DFT results

At the r2SCAN+rVV10 level, Sn2BiTe [R-3m] shows a shear modulus G of 17 GPa and a modulus of elasticity of 46 GPa.

At the r2SCAN+rVV10 level, Ge2HfSbTeZr [#129] shows a shear modulus G of 69 GPa and a modulus of elasticity of 170 GPa.

At the r2SCAN+rVV10 level, K2Na4O15Sr12 [#139] shows a shear modulus G of 47 GPa and a modulus of elasticity of 116 GPa.

At the r2SCAN level, S4Ta2Tl [#26] shows a shear modulus G of 30 GPa and a modulus of elasticity of 76 GPa.

At the PBEsol level, N5SrZr4 [#166] shows a shear modulus G of 143 GPa and a modulus of elasticity of 352 GPa.

According to r2SCAN, Mo2Co2BeSi [Cmcm] has a shear modulus G of 152 GPa and a modulus of elasticity of 378 GPa.

According to r2SCAN, ordered AlSe0.5S0.5 [#160] has a shear modulus G of 15 GPa and a modulus of elasticity of 37 GPa.

According to r2SCAN, AlMnSi [#15] has a shear modulus G of 125 GPa and a modulus of elasticity of 308 GPa.

According to r2SCAN, C26Nb21Sc6 [#225] has a shear modulus G of 194 GPa and a modulus of elasticity of 470 GPa.

At the r2SCAN+D4 level, Ta9S [P4/nmm] shows a shear modulus G of 64 GPa and a modulus of elasticity of 163 GPa.

According to r2SCAN, SrRu2P2 [I4/mmm] has a shear modulus G of 54 GPa and a modulus of elasticity of 138 GPa.

At the r2SCAN+rVV10 level, Bi15GdSe16Te16 [#1] shows a shear modulus G of 13 GPa and a modulus of elasticity of 34 GPa.

According to r2SCAN, InO4Rh [#14] has a shear modulus G of 79 GPa and a modulus of elasticity of 207 GPa.

At the r2SCAN level, KN2O2ScZr2 [#160] shows a shear modulus G of 95 GPa and a modulus of elasticity of 237 GPa.

According to r2SCAN, AcF5K2 [#63] has a shear modulus G of 11 GPa and a modulus of elasticity of 28 GPa.

At the r2SCAN level, GaTaZr2 [#225] shows a shear modulus G of 37 GPa and a modulus of elasticity of 102 GPa.

At the r2SCAN level, N5Sb3Sc6 [#164] shows a shear modulus G of 51 GPa and a modulus of elasticity of 135 GPa.

According to r2SCAN, GeLaScTe [#131] has a shear modulus G of 33 GPa and a modulus of elasticity of 82 GPa.

According to r2SCAN, MnSn [#191] has a shear modulus G of 48 GPa and a modulus of elasticity of 115 GPa.

At the r2SCAN+U level, HgMnO6Te [#163] shows a shear modulus G of 36 GPa and a modulus of elasticity of 100 GPa.

At the r2SCAN level, Ac2Mo3O12 [#15] shows a shear modulus G of 27 GPa and a modulus of elasticity of 69 GPa.

According to r2SCAN, Al9Ba3CsMg7N16 [#1] has a shear modulus G of 88 GPa and a modulus of elasticity of 216 GPa.

At the r2SCAN level, Al7C3N3 [#186] shows a shear modulus G of 125 GPa and a modulus of elasticity of 306 GPa.

According to r2SCAN, Pt3Te8 [P-3m1] has a shear modulus G of 21 GPa and a modulus of elasticity of 55 GPa.